Simulation summary

[r2SCAN] tetragonal MnPrSn₂Ti (I-4m2) (remark: doubtful): density of states within about 0.2 eV of the Fermi energy = 0.991 states/eV per atom, spin polarisation of the electronic states near the Fermi level = 5.46 %, maximum spin magnetic moment on a single atom = 3.839 μ_B
[PET-MAD-S 1.6 (machine-learned potential)] monoclinic AsSY₃ (P2₁/m): ΔEf = -1.59 eV atom⁻¹